amorphous In-Ga-Zn oxide (In:Ga:Zn = 3:2:1), O atom (neighbours In at 2.04 Å (which has 5 O), In at 2.07 Å (4 O), In at 2.25 Å (4 O); 3.54 Å from the defect) at an O vacancy (charge 0; the missing O was bonded to 2 In and 1 Ga; nearest metals In at 1.8 Å, In at 2.3 Å, Ga at 2.6 Å, Ga at 3.0 Å and Ga at 3.3 Å), 1 eV broadening, energy scale calibrated to ZnO's measured peak / LAK with a full core hole on r2SCAN geometries (remark: such values missed their lab check; a learned potential made the glass; it may ionize in a larger cell) / leading-edge position of the O K-edge XAS at σ_abs = 0.25 Mb: 530.40 eV / center of mass of the O K-edge XAS spectrum between 528 and 548 eV: 538.11 eV / O K-edge XAS peak position (1st of 4 peaks): 531.9 eV / hν at the 2nd of 4 O K-edge absorption maxima: 536.8 eV / hν at O K-edge XAS peak 3 of 4: 544.1 eV / energy position of peak 4 of 4 in the O K-edge X-ray absorption near-edge structure: 546.7 eV